Calculated properties

Formula & Symmetry & Case & Functional & Remark & Result \\
\hline
sodium iron trifluoride & Cmcm & - & GGA-PBEsol & - & longest distance from Fe to its first shell of neighbours 2.088 Å \\
Y$_2$Fe$_2$In & Cmmm & - & r²SCAN & - & longest distance from Fe to its first shell of neighbours 2.098 Å \\
Fe$_3$Ni & Immm & - & GGA-PBEsol & - & longest distance from Fe to its first shell of neighbours 2.884 Å \\
NiFe3O6 & Cmmm & - & r²SCAN & - & longest distance from Fe to its first shell of neighbours 1.947 Å \\
Fe$_{10}$CoPd & C2/m & +2% axial strain in the [010] direction & r²SCAN & - & longest distance from Fe to its first shell of neighbours 3.037 Å; mean transverse strain -0.753 % \\
β-bismuth iron oxide & Pnma & under 6 GPa pressure & r²SCAN & not the ground state & longest distance from Fe to its first shell of neighbours 2.029 Å; change in volume -3.072 % \\
FeCuSi & Cmcm & at 4 GPa & GGA-PBEsol & - & longest distance from Fe to its first shell of neighbours 2.578 Å; change in volume -2.032 % \\
MnFe$_3$PtNi$_3$ & Imm2 & biaxially strained by +0.5% in the (001) plane & r²SCAN & - & longest distance from Fe to its first shell of neighbours 2.642 Å; strain normal to the (001) plane -0.524 % \\
Fe3CoNi8 & Cmmm & +1.5% biaxial strain in the (001) plane & GGA-PBEsol & - & longest distance from Fe to its first shell of neighbours 2.500 Å; strain normal to the (001) plane -1.666 % \\
MnFe$_3$Co$_2$Ni$_2$ & Amm2 & under 20 GPa pressure & GGA-PBEsol & - & longest distance from Fe to its first shell of neighbours 2.425 Å; change in volume -7.736 % \\
Ti4Ru2Fe4Ir2Zn3Ga & Fmm2 & at 4 GPa & r²SCAN & - & longest distance from Fe to its first shell of neighbours 2.628 Å; change in volume -2.990 % \\
C$_5$FeO$_5$ & C2/c & under 0.5 GPa pressure & HSE06+D3 & - & longest distance from Fe to its first shell of neighbours 1.797 Å; change in volume -4.842 % \\
MnFe2Ni8 & C2/m & +1.2% uniaxial strain along [100] & GGA-PBEsol & - & longest distance from Fe to its first shell of neighbours 2.538 Å; mean transverse strain -0.372 % \\
Fe$_5$Co$_2$Ni & Cmm2 & -1% axial strain in the [100] direction & GGA-PBEsol & - & longest distance from Fe to its first shell of neighbours 2.434 Å; mean transverse strain 0.433 % \\
FeCo$_3$Pd & P$\bar{1}$ & - & GGA-PBEsol & - & longest distance from Fe to its first shell of neighbours 2.673 Å \\
Fe$_6$CoNi$_5$ & P2/m & under 9 GPa pressure & GGA-PBEsol & - & longest distance from Fe to its first shell of neighbours 2.457 Å; change in volume -4.020 % \\
Fe$_2$Sb$_3$ & R$\bar{3}$c & biaxially strained by +1.5% in the (0001) plane & GGA-PBEsol & doubtful & longest distance from Fe to its first shell of neighbours 2.570 Å \\
MnFe$_5$Ga$_4$ & P4/mmm & [100], [001] shear strain component = +1.12% & GGA-PBEsol & doubtful & longest distance from Fe to its first shell of neighbours 2.932 Å \\
MnFe$_5$CoNi & Immm & biaxially strained by +1.5% in the (001) plane & GGA-PBEsol & - & longest distance from Fe to its first shell of neighbours 2.434 Å; strain normal to the (001) plane -1.800 % \\
Fe$_2$Pt & C2/m & under 6 GPa pressure & GGA-PBEsol & - & longest distance from Fe to its first shell of neighbours 3.015 Å; change in volume -2.587 % \\
Fe$_5$Co$_2$ & C2/m & +3% axial strain in the [010] direction & GGA-PBEsol & - & longest distance from Fe to its first shell of neighbours 2.444 Å; mean transverse strain -1.022 % \\
Ti4NbMo3Fe4 & P2/m & at 8 GPa & r²SCAN & - & longest distance from Fe to its first shell of neighbours 3.002 Å; change in volume -3.550 % \\
Ag2FeSnS4 & Fmm2 & +2% biaxial strain in the (001) plane & GGA-PBEsol & - & longest distance from Fe to its first shell of neighbours 2.261 Å; strain normal to the (001) plane -2.769 % \\
FeCoPtNi & Pmmm & -0.5% biaxial strain in the (001) plane & GGA-PBEsol & - & longest distance from Fe to its first shell of neighbours 2.579 Å; strain normal to the (001) plane 0.510 % \\
FeCo$_4$Pd$_2$Pt$_3$ & Pmm2 & under 15 GPa pressure & GGA-PBEsol & - & longest distance from Fe to its first shell of neighbours 2.635 Å; change in volume -5.445 % \\
Fe$_3$AlInSi$_3$ & P$\bar{1}$ & - & HSE06 & - & longest distance from Fe to its first shell of neighbours 2.866 Å \\
Fe$_3$CoMn$_2$ & C2/m & biaxially strained by +0.8% in the (001) plane & GGA-PBEsol & doubtful & longest distance from Fe to its first shell of neighbours 2.487 Å; strain normal to the (001) plane -0.555 % \\
Ti3NbFe & C2/m & at 2 GPa & r²SCAN & - & longest distance from Fe to its first shell of neighbours 2.600 Å; change in volume -1.307 % \\
Fe3PtNi4 & C2/m & -1.5% biaxial strain in the (010) plane & GGA-PBEsol & - & longest distance from Fe to its first shell of neighbours 2.600 Å; strain normal to the (010) plane 1.932 % \\
MnFe$_4$ & C2/m & biaxially strained by +1.2% in the (001) plane & GGA-PBEsol & - & longest distance from Fe to its first shell of neighbours 2.472 Å; strain normal to the (001) plane -0.735 % \\
FeCoMn & Pnma & +1% axial strain in the [010] direction & r²SCAN & - & longest distance from Fe to its first shell of neighbours 2.454 Å; mean transverse strain -0.215 % \\
Fe$_3$CoPtNi$_7$ & Pmmm & biaxially strained by +0.5% in the (001) plane & GGA-PBEsol & - & longest distance from Fe to its first shell of neighbours 2.567 Å; strain normal to the (001) plane -0.592 % \\